Calculated properties

RPBE on r²SCAN geometries run on Ni3Si in Pm-3m, Co migration by the vacancy mechanism, on Ni's site, paired with a vacancy of Ni finished: magnetic moment of Co in the lowest-energy state = 0 Bohr magnetons